Calculated properties

r2SCAN predicts that the neutral O vacancy (V_{O}) (2-fold site) in Sr₃As₂O₈ (space group #166) (52-atom supercell, referenced to the pure elements) has a formation energy of 2.99 eV.

r2SCAN predicts that a neutral Au-on-In antisite defect (Au_{In}) in Ga₂InAu₂ (space group #194) (30-atom supercell, referenced to the pure elements) has a formation energy of 0.85 eV.

PBE+D3(BJ) gives a neutral Cu vacancy in CuSn3O4 (space group Pmm2) (32-atom cell, from the pure elements) a formation energy of 0.38 eV.

r2SCAN predicts that a neutral Cr-on-Au antisite in AuCrO2 (space group R-3m) (28-atom cell, from the pure elements) (remark: doubtful: it includes the strain energy of another functional's geometry) has a formation energy of -1.32 eV.

r2SCAN gives a neutral Ge vacancy (site 3 of 7) in Ge7Si (space group R3m) (32-atom cell, Ge-rich) (remark: doubtful) a formation energy of 2.53 eV.

MACE-MPA-0 (machine-learned potential) gives a neutral Cu vacancy in Ti2CuAl (space group P4/mmm) (32-atom cell, from the pure elements) a formation energy of 1.96 eV.

PET-OMat-S (machine-learned potential) predicts that the neutral Co vacancy (V_{Co}) in NiCoSi₄ (space group #166) (24-atom supercell, referenced to the pure elements) has a formation energy of 2.97 eV.

r2SCAN predicts that a neutral Ge-on-Si antisite defect (Ge_{Si}) in ordered Mg₂Si₀.₅Ge₀.₅ (space group #166) (24-atom supercell under +1.6% (0001) biaxial strain ({111} of the parent cubic lattice), pure-element chemical potentials) (remark: doubtful: it includes the strain energy of another functional's geometry) has a formation energy of -0.46 eV.

PBEsol gives the neutral Tl vacancy (V_{Tl}) in antiperovskite TlTi₃N (35-atom supercell, referenced to the pure elements) (remark: doubtful: it includes the strain energy of another functional's geometry) a formation energy of 2.61 eV.

PBEsol predicts that a neutral Ge vacancy in rutile GeO2 (space group P42/mnm) (24-atom cell, Ge-rich) has a formation energy of 11.61 eV.

r2SCAN gives the neutral Si vacancy (Vac_{Si}) (site 3 of 7) in W₄VGe₃Si₇ (space group #8) (30-atom supercell, referenced to the pure elements) (remark: doubtful: it includes the strain energy of another functional's geometry) a formation energy of 2.41 eV.

PBE+D3(BJ) gives the neutral Ga vacancy (V_{Ga}) (next to 1 Ga and 3 S) in ordered GaSe₀.₅S₀.₅ (space group #187) (32-atom supercell, referenced to the pure elements) a formation energy of 3.23 eV.

PBE+D3(BJ) predicts that a neutral Al-on-Ga antisite defect (Al_{Ga}) in AlGaO₃ (space group #161) (40-atom supercell, referenced to the pure elements) (remark: doubtful: it includes the strain energy of another functional's geometry) has a formation energy of -2.92 eV.

r2SCAN predicts that the neutral Ga vacancy (V_{Ga}) (site 2 of 5) in Ga₅InN₆ (space group #1) (24-atom supercell, referenced to the pure elements) has a formation energy of 7.42 eV.

LDA predicts that the neutral Te vacancy (V_{Te}) in ordered MoSe₁.₅Te₀.₅ (space group #25) (24-atom supercell, referenced to the pure elements) (remark: doubtful: it includes the strain energy of another functional's geometry) has a formation energy of 2.53 eV.

MACE-MPA-0+D3(BJ) (machine-learned potential) predicts that the neutral O vacancy (V_{O}) (next to 3 Al) in GaInAl₂O₆ (space group #164) (30-atom supercell, referenced to the pure elements) has a formation energy of 6.90 eV.

PET-MAD-S 1.6 (machine-learned potential) gives a neutral Cu interstitial (Cuᵢ) in copper (space group #139) (-0.8% biaxial (001) strain, 27-atom supercell, elemental reference states) a formation energy of 4.48 eV.

PBE gives a neutral interstitial B atom (Bᵢ) in molybdenum monophosphide (space group #156) (in the phosphorus-rich limit, using a cell of 36 atoms) (remark: doubtful) a formation energy of 2.32 eV.

MACE-MPA-0 (machine-learned potential) gives a neutral Zr-on-Hf antisite (site 2 of 2) in Hf3ZrO8 (space group P-4m2) (48-atom cell, from the pure elements) a formation energy of 0.59 eV.

r2SCAN predicts that a neutral Mg interstitial (Mgᵢ) in ordered Mg₀.₅Zn₀.₅Se (space group #166) (28-atom supercell, referenced to the pure elements) has a formation energy of 0.02 eV.

PBE predicts that a neutral interstitial H atom (Hᵢ) in ordered Sn₀.₇₅Si₀.₂₅O₂ (space group #148) (24-atom supercell, referenced to the pure elements) (remark: doubtful: it includes the strain energy of another functional's geometry) has a formation energy of 1.05 eV.

MS2 gives a neutral Al-on-In antisite defect (Al_{In}) (site 1 of 3) in ordered In₀.₅Al₀.₅Se (space group #8) (36-atom supercell, referenced to the pure elements) (remark: doubtful: it includes the strain energy of another functional's geometry) a formation energy of -0.65 eV.

PET-OMat-S (machine-learned potential) predicts that the neutral Ti vacancy (V_{Ti}) (next to 6 Te) in Ti₃Se₄Te₂ (space group #164) (36-atom supercell, referenced to the pure elements) (remark: doubtful: it includes the strain energy of another functional's geometry) has a formation energy of 3.02 eV.

SevenNet-l3i5 (machine-learned potential) gives the neutral O vacancy (V_{O}) (next to 3 Ga) in AlGaIn₂O₆ (space group #187) (30-atom supercell, referenced to the pure elements) a formation energy of 4.52 eV.

SevenNet-0 (machine-learned potential) gives a neutral Zn interstitial in hcp Zn (space group P63/mmc) (36-atom cell, from the pure elements) a formation energy of 1.04 eV.

LDA predicts that the neutral Te vacancy (V_{Te}) in vulcanite copper(II) telluride (space group #59) (in the tellurium-rich limit, using a cell of 32 atoms) (remark: doubtful: it includes the strain energy of another functional's geometry) has a formation energy of 1.41 eV.

PBEsol predicts that a neutral O interstitial (Oᵢ) in tausonite (strontium titanium oxide) (40-atom supercell, referenced to the pure elements) (remark: doubtful: it includes the strain energy of another functional's geometry) has a formation energy of 3.69 eV.

rSCAN predicts that a neutral interstitial H atom (Hᵢ) in titanium monosilicide (space group #65) (in the silicon-rich limit, using a cell of 32 atoms) (remark: doubtful: it includes the strain energy of another functional's geometry) has a formation energy of 0.66 eV.

PBE+D3(BJ) predicts that a neutral S-on-Se antisite defect (S_{Se}) in ordered WS₁.₇₅Se₀.₂₅ (space group #156) (48-atom supercell, referenced to the pure elements) has a formation energy of -0.69 eV.

RPBE gives a neutral Ti-on-Ba antisite defect (Ti_{Ba}) in barium titanium oxide (space group #6) (30-atom supercell, referenced to the pure elements) (remark: doubtful: it includes the strain energy of another functional's geometry) a formation energy of 2.59 eV.

PBEsol gives the neutral O vacancy (V_{O}) in zincochromite (zinc chromite) (28-atom supercell, referenced to the pure elements) (remark: not the ground state) a formation energy of 4.85 eV.

r2SCAN gives the neutral Ag vacancy (V_{Ag}) in silver indium diselenide (space group #129) (32-atom supercell, referenced to the pure elements) (remark: doubtful: it includes the strain energy of another functional's geometry) a formation energy of 0.47 eV.